tetragonal RuPt<sub>8</sub> (110) in I4/mmm, t<sub>film</sub> = 5.9 Å by HSE06 => N(E) within ~0.2 eV of E<sub>F</sub> 0.975 states/eV per atom
trigonal AgCuAl<sub>3</sub> in P-3m1 by SevenNet-l3i5 (machine-learned potential) => elastic modulus C<sub>11</sub> 111.8 GPa, elastic modulus C<sub>12</sub> 83.32 GPa, elastic modulus C<sub>13</sub> 62.83 GPa, elastic modulus C<sub>33</sub> 78.74 GPa, elastic modulus C<sub>44</sub> 22.00 GPa
CdZn3S2Se2 in P-4m2, Te substituting for S, 1 in 8 by HSE06 => computed maximum gap around the Fermi energy 2.119 eV, computed HOMO-LUMO energy gap ΔE<sub>HL</sub> 2.119 eV
rhombohedral Sc<sub>2</sub>C<sub>3</sub>N<sub>6</sub> in R32 by PBEsol => harmonic mean of the directional hole effective masses 0.873 m_0, Hill-averaged shear modulus G<sub>H</sub> 32.84 GPa, Hill Young's modulus E<sub>H</sub> 88.39 GPa, elastic modulus C<sub>11</sub> 100.3 GPa, elastic modulus C<sub>12</sub> 56.43 GPa, elastic modulus C<sub>13</sub> 90.86 GPa
hexagonal GdCd<sub>2</sub> in P6/mmm by LDA+U+SOC => magnetic moment per atom 2.50 μB per atom
monoclinic Au<sub>3</sub>In<sub>3</sub>S<sub>3</sub>TeSe<sub>2</sub> in Cm by GAM (remark: doubtful: this method may have relaxed the cell to another structure than the given one) => atomic volume 31.0 A^3/atom
cubic IrPt<sub>3</sub> in Pm-3m by r2SCAN+SOC => N(E) within ~0.4 eV of E<sub>F</sub> 1.312 states/eV per atom
rhombohedral IrPt<sub>3</sub>Ni<sub>3</sub> (0001) in R-3, t<sub>film</sub> = 8.6 Å by HSE06 => magnetic moment per atom 0.84 μB per atom
CaMg14Zr in P4/mmm, neutral Zr-on-Mg antisite (site 4 of 5), 32-atom cell, from the pure elements by r2SCAN => formation energy 0.19 eV
orthorhombic K<sub>2</sub>PdTe<sub>2</sub> in Immm by HSE06 => electron effective mass 0.38 m_0
tetragonal Ca<sub>8</sub>BiSb<sub>5</sub> in I-4, neutral Bi on the Ca site (site 2 of 2), cell size N<sub>atoms</sub> = 28 by HSE06 => N(E) within ~0.4 eV of E<sub>F</sub> 0.475 states/eV per atom
YLu3Sc4In2N10 in C2 by MACE-MPA-0 (machine-learned potential) => atomic volume 12.6 A^3/atom
orthorhombic BaSbO<sub>2</sub>Cl (100) in Cmcm, t<sub>film</sub> = 5.8 Å by HSE06 => surface energy 0.61 J/m^2
tetragonal YGaAl<sub>6</sub>N<sub>8</sub> in P-42m, neutral vacancy on the Al sublattice (site 1 of 3), cell size N<sub>atoms</sub> = 32 by PBEsol+SOC => maximum absolute local orbital moment 0.000 μB
hexagonal lithium potassium sulfate in P6<sub>3</sub>, P-on-O substitution (2-fold site), 1 in every 24 substituted by HSE03 => total spin moment m<sub>s</sub> of the cell 1 μB, maximum local spin moment 0.378 μB
rhombohedral CsKOs<sub>2</sub>F<sub>12</sub> in R-3m by r2SCANh (remark: doubtful: it includes the strain energy of another functional's geometry) => mixing energy relative to CsOsF<sub>6</sub> and KOsF<sub>6</sub> in the R-3m structure 4.201 meV/atom
hexagonal Ta<sub>6</sub>CrAlC<sub>4</sub> in P-6m2, neutral Al on the Ta site (site 1 of 3), 48-atom supercell, elemental reference states by HSE06 (remark: doubtful: it includes the strain energy of another functional's geometry) => formation energy 2.18 eV
rhombohedral In<sub>5</sub>Sn in R32 by LDA => N(E) within ~0.2 eV of E<sub>F</sub> 0.492 states/eV per atom
Mg3La2Pd2 in C2/m, (100) surface, 14.4 Å film by PBEsol => workfunction 3.02 eV
orthorhombic Mo<sub>2</sub>CoB<sub>2</sub> (100) in Immm, t<sub>film</sub> = 11.0 Å by MACE-MPA-0 (machine-learned potential) => surface energy 3.80 J/m^2
TiWMoAl in F-43m, neutral W vacancy, 32-atom cell by optB86b-vdW => N(E) within ~0.4 eV of E<sub>F</sub> 0.808 states/eV per atom
orthorhombic Hf<sub>2</sub>Zn<sub>3</sub>In in Fmmm, neutral vacancy on the Hf sublattice (next to 2 Hf, 4 In and 8 Zn), 36-atom supercell, elemental reference states by r2SCAN => formation energy 1.86 eV
orthorhombic MgVO<sub>3</sub> in Cmcm, W-on-vanadium substitution, 1 in every 8 substituted by DD-RSH-CAM => computed maximum gap around the Fermi energy 4.029 eV, computed HOMO-LUMO energy gap ΔE<sub>HL</sub> 3.195 eV, total spin moment m<sub>s</sub> of the cell 7 μB, maximum local spin moment 0.830 μB
Li5HF4 in R-3m, O substituting for F (site 1 of 2), 1 in 16 by AM05 => computed maximum gap around the Fermi energy 4.840 eV, computed HOMO-LUMO energy gap ΔE<sub>HL</sub> 0.034 eV